formula, space group, theory, remark, result
PdC10N2H10Cl4, "C2/m, No. 12", r2SCAN+rVV10 shifted to the HSE06 gap, -, long-wavelength index of refraction 1.93; electronic part of the relative permittivity (εel) 3.74; n at 589 nm 2.02; static electronic birefringence 0.450; birefringence Δn at 589 nm 0.532; energy at which direct absorption first reaches 1 per micrometre 2.56 eV
half-Heusler hafnium nickel stannide, "F-43m, No. 216", r2SCAN shifted to the HSE06 gap, -, long-wavelength index of refraction 4.28; electronic part of the relative permittivity (εel) 18.3; n at 589 nm 4.51; energy at which direct absorption first reaches 1 per micrometre 1.50 eV; calculated absorption onset relative to the band gap 1.04 eV; energy at which direct absorption first reaches 10 per micrometre 1.63 eV
TiBr2, P63mc, r2SCAN+U+rVV10 shifted to the HSE06 gap, -, long-wavelength index of refraction 1.98; electronic part of the relative permittivity (εel) 3.92; n at 589 nm 2.06; static electronic birefringence 0.114; birefringence Δn at 589 nm 0.181; Abbe number (νd) 11
LaGdH2I4, "P-6m2, No. 187", r2SCAN+rVV10 shifted to the HSE06 gap, -, long-wavelength index of refraction 2.22; electronic part of the relative permittivity (εel) 4.91; n at 589 nm 2.30; static electronic birefringence 0.015; birefringence Δn at 589 nm 0.021; Abbe number (νd) 20
Ca3Co3(AsO4)4, P21/c, r2SCAN+U shifted to the HSE06 gap, -, long-wavelength index of refraction 1.76; electronic part of the relative permittivity (εel) 3.10; n at 589 nm 1.79; static electronic birefringence 0.023; birefringence Δn at 589 nm 0.025; Abbe number (νd) 42
EuMoO4F, "P21/c, No. 14", r2SCAN shifted to the HSE06 gap, -, long-wavelength index of refraction 1.88; electronic part of the relative permittivity (εel) 3.55; n at 589 nm 1.92; static electronic birefringence 0.044; birefringence Δn at 589 nm 0.047; Abbe number (νd) 33
dichromium triselenide, "R-3m, No. 166", r2SCAN+rVV10 shifted to the HSE06 gap, -, long-wavelength index of refraction 3.52; electronic part of the relative permittivity (εel) 12.4; n at 589 nm 4.76; static electronic birefringence 0.145; birefringence Δn at 589 nm 1.508; energy at which direct absorption first reaches 1 per micrometre 1.33 eV
Ba2CuMoO6, "C2/m, No. 12", r2SCAN shifted to the HSE06 gap, -, long-wavelength index of refraction 2.21; electronic part of the relative permittivity (εel) 4.87; n at 589 nm 2.29; static electronic birefringence 0.113; birefringence Δn at 589 nm 0.145; Abbe number (νd) 18
Na3Tm2BiSe6, C2/m, r2SCAN+rVV10 shifted to the HSE06 gap, -, long-wavelength index of refraction 2.58; electronic part of the relative permittivity (εel) 6.66; n at 589 nm 2.79; static electronic birefringence 0.166; birefringence Δn at 589 nm 0.222; Abbe number (νd) 9.5
CaPbMo2O8, "P-3m1, No. 164", r2SCAN shifted to the HSE06 gap, -, long-wavelength index of refraction 1.93; electronic part of the relative permittivity (εel) 3.74; n at 589 nm 1.98; static electronic birefringence 0.009; birefringence Δn at 589 nm 0.000; Abbe number (νd) 26
CsBiSnCl6, P312, r2SCAN shifted to the HSE06 gap + spin-orbit coupling, -, long-wavelength index of refraction 1.88; electronic part of the relative permittivity (εel) 3.54; n at 589 nm 1.96; static electronic birefringence 0.017; birefringence Δn at 589 nm 0.021; Abbe number (νd) 14
RbYIn2Cl6, "R3, No. 146", r2SCAN+rVV10 shifted to the HSE06 gap, -, long-wavelength index of refraction 1.87; electronic part of the relative permittivity (εel) 3.50; n at 589 nm 1.93; static electronic birefringence 0.014; birefringence Δn at 589 nm 0.014; Abbe number (νd) 20
ordered HfSe0.5S1.5, "P-3m1, No. 164", r2SCAN+rVV10 shifted to the HSE06 gap, -, long-wavelength index of refraction 2.86; electronic part of the relative permittivity (εel) 8.19; n at 589 nm 3.31; static electronic birefringence 0.402; birefringence Δn at 589 nm 0.562; energy at which direct absorption first reaches 1 per micrometre 1.78 eV
Li2PaNpO6, "R-3, No. 148", r2SCAN shifted to the HSE06 gap, -, long-wavelength index of refraction 2.04; electronic part of the relative permittivity (εel) 4.16; n at 589 nm 2.09; static electronic birefringence 0.024; birefringence Δn at 589 nm 0.026; Abbe number (νd) 27
potassium metathiosilicate, "P-1, No. 2", r2SCAN+rVV10 shifted to the HSE06 gap, -, long-wavelength index of refraction 1.91; electronic part of the relative permittivity (εel) 3.66; n at 589 nm 1.96; static electronic birefringence 0.088; birefringence Δn at 589 nm 0.102; Abbe number (νd) 25
Bi2CuSbSe5, Cmc21, r2SCAN+rVV10 shifted to the HSE06 gap, -, long-wavelength index of refraction 4.22; electronic part of the relative permittivity (εel) 17.8; n at 589 nm 4.93; static electronic birefringence 0.481; birefringence Δn at 589 nm 0.538; energy at which direct absorption first reaches 1 per micrometre 0.79 eV
NaBr11, "P-1, No. 2", r2SCAN+rVV10 shifted to the HSE06 gap, -, long-wavelength index of refraction 2.36; electronic part of the relative permittivity (εel) 5.58; n at 589 nm 2.63; static electronic birefringence 0.445; birefringence Δn at 589 nm 0.538; Abbe number (νd) 5.6
Li3VO4·6H2O, "R3, No. 146", r2SCAN shifted to the HSE06 gap, -, long-wavelength index of refraction 1.60; electronic part of the relative permittivity (εel) 2.56; n at 589 nm 1.62; static electronic birefringence 0.006; birefringence Δn at 589 nm 0.007; Abbe number (νd) 36
CdPdNpO6, P-31c, r2SCAN shifted to the HSE06 gap, -, long-wavelength index of refraction 2.46; electronic part of the relative permittivity (εel) 6.04; n at 589 nm 2.63; static electronic birefringence 0.292; birefringence Δn at 589 nm 0.355; Abbe number (νd) 8.7
CaFe2Ti2(PO4)6, "R3, No. 146", r2SCAN+U shifted to the HSE06 gap, -, long-wavelength index of refraction 2.58; electronic part of the relative permittivity (εel) 6.63; n at 589 nm 1.39; static electronic birefringence 0.082; birefringence Δn at 589 nm 0.163; energy at which direct absorption first reaches 1 per micrometre 1.08 eV
Fr2LiPmI6, "Fm-3m, No. 225", r2SCAN+rVV10 shifted to the HSE06 gap, 4f levels left out, long-wavelength index of refraction 1.97; electronic part of the relative permittivity (εel) 3.89; n at 589 nm 2.05; Abbe number (νd) 18; energy at which direct absorption first reaches 1 per micrometre 4.07 eV; calculated absorption onset relative to the band gap 0.16 eV
Cu3Ti2Nb2O12, "C2/m, No. 12", r2SCAN shifted to the HSE06 gap, -, long-wavelength index of refraction 2.38; electronic part of the relative permittivity (εel) 5.65; n at 589 nm 2.49; static electronic birefringence 0.015; birefringence Δn at 589 nm 0.020; Abbe number (νd) 15
C5H17N2NaO11P2, "P-1, No. 2", r2SCAN+rVV10 shifted to the HSE06 gap, -, long-wavelength index of refraction 1.60; electronic part of the relative permittivity (εel) 2.55; n at 589 nm 1.61; static electronic birefringence 0.104; birefringence Δn at 589 nm 0.113; Abbe number (νd) 55
NaIn(PO4)F, "C2/c, No. 15", r2SCAN shifted to the HSE06 gap, -, long-wavelength index of refraction 1.60; electronic part of the relative permittivity (εel) 2.55; n at 589 nm 1.61; static electronic birefringence 0.023; birefringence Δn at 589 nm 0.025; Abbe number (νd) 67
AuAsO4, "C2/c, No. 15", r2SCAN shifted to the HSE06 gap, -, long-wavelength index of refraction 1.96; electronic part of the relative permittivity (εel) 3.84; n at 589 nm 2.02; static electronic birefringence 0.257; birefringence Δn at 589 nm 0.283; Abbe number (νd) 22
Rb2NaNbOF5, "I4mm, No. 107", r2SCAN shifted to the HSE06 gap, -, long-wavelength index of refraction 1.54; electronic part of the relative permittivity (εel) 2.36; n at 589 nm 1.55; static electronic birefringence 0.106; birefringence Δn at 589 nm 0.113; Abbe number (νd) 65
TlNiTeO6, P42nm, r2SCAN+U shifted to the HSE06 gap, -, long-wavelength index of refraction 3.23; electronic part of the relative permittivity (εel) 10.4; n at 589 nm 1.73; static electronic birefringence 0.517; birefringence Δn at 589 nm 0.691; energy at which direct absorption first reaches 1 per micrometre 1.24 eV
CsSeF6, "R-3m, No. 166", r2SCAN shifted to the HSE06 gap, -, long-wavelength index of refraction 1.55; electronic part of the relative permittivity (εel) 2.41; n at 589 nm 1.42; static electronic birefringence 0.009; birefringence Δn at 589 nm 0.025; energy at which direct absorption first reaches 1 per micrometre 1.85 eV
Ag2HgSiSe2S2, Fmm2, r2SCAN shifted to the HSE06 gap, -, long-wavelength index of refraction 2.68; electronic part of the relative permittivity (εel) 7.17; n at 589 nm 2.96; static electronic birefringence 0.225; birefringence Δn at 589 nm 0.264; energy at which direct absorption first reaches 1 per micrometre 1.33 eV
SrCaGe2O6, "C2/c, No. 15", r2SCAN shifted to the HSE06 gap, -, long-wavelength index of refraction 1.73; electronic part of the relative permittivity (εel) 3.00; n at 589 nm 1.75; static electronic birefringence 0.039; birefringence Δn at 589 nm 0.039; Abbe number (νd) 48
FrAgGeF6, P312, r2SCAN shifted to the HSE06 gap, -, long-wavelength index of refraction 1.43; electronic part of the relative permittivity (εel) 2.06; n at 589 nm 1.44; static electronic birefringence 0.004; birefringence Δn at 589 nm 0.005; Abbe number (νd) 80
BaBON, "P21/c, No. 14", r2SCAN shifted to the HSE06 gap, -, long-wavelength index of refraction 1.92; electronic part of the relative permittivity (εel) 3.68; n at 589 nm 1.96; static electronic birefringence 0.066; birefringence Δn at 589 nm 0.074; Abbe number (νd) 34